Simulation summary

MoTaHfO6 [No. 163] by r²SCAN+U -> net moment 0.0 μB/atom
RuCeS3 [No. 62] by r2SCAN -> net moment 0.0 μB/atom
Pu2UCeN4 [No. 10] by r2SCAN -> net moment 1.2 μB/atom
magnesium cobalt pyrophosphate [No. 2] by r²SCAN+U -> net moment 0.0 μB/atom
GaAg2NaF8 [No. 12] by r2SCAN -> net moment 0.0 μB/atom
Ga2Cu3CaSb2O12 [No. 201] by r²SCAN+U -> net moment 0.1 μB/atom
SrCo2AsN [Cmcm] by r2SCAN -> net moment 0.0 μB/atom
CoCrHf [No. 74] by r2SCAN -> net moment 0.0 μB/atom
Ni3Mn4Sc2C3 [No. 15] by r2SCAN -> net moment 0.0 μB/atom
Co5Ba2Ge4 [No. 12] by r2SCAN -> net moment 0.0 μB/atom
Mn2OF3 [No. 38] by r²SCAN+U -> net moment 1.5 μB/atom
Pd5NiSe [No. 123] by r2SCAN -> net moment 0.0 μB/atom